1. a free-standing (110) film of 8 cation layers cut from polar orthorhombic (Pca21) Hf0.5Zr0.5O2, polar axis c, Hf and Zr in alternate planes, with 1 H2O taken up on each face per 37 Å² cell: one-shot HSE06 on r2SCAN+rVV10 orbitals and geometries (remark: not checked against measurements; sensitive to the arrangement of H; the k-mesh can miss a band edge) ionisation energy (mean of both faces) 7.04 eV, E_vac − E_CBM averaged over both faces 1.33 eV, computed bandgap (counting any surface states) 5.72 eV
2. slab model of the monoclinic ZrO2 (-111) surface (P21/c, free-standing, 5 cation layers), with 1 NH3 taken up on each face per 44 Å² cell: one-shot HSE06 on r2SCAN+rVV10 orbitals and geometries (remark: not checked against measurements; sensitive to the arrangement of H; the k-mesh can miss a band edge) ionisation energy (mean of both faces) 6.28 eV, E_vac − E_CBM averaged over both faces 0.99 eV, computed bandgap (counting any surface states) 5.29 eV
3. freestanding HfO2 membrane with (100) faces and 6 cation layers, derived from the antipolar orthorhombic Pbca polymorph, indexed on a 10.0 × 5.2 × 5.0 Å cell, with 2 H2O taken up on each face per 26 Å² cell: HSE06 on r2SCAN+rVV10 geometries (remark: not checked against measurements; sensitive to the arrangement of H; the k-mesh can miss a band edge) ionisation energy (mean of both faces) 8.11 eV, E_vac − E_CBM averaged over both faces 1.96 eV, computed bandgap (counting any surface states) 6.14 eV